DFT results

HSE06 on r2SCAN geometries gives an In atom (bonded to 6 O at 2.06 to 2.50 Å) in a-InGaZnO4 (undefected host, quenched structure no. 7) (remark: such values missed their lab check, which had only other elements; a learned potential made the glass) a ¹¹⁵In NMR quadrupolar coupling parameter C_Q of 332 MHz.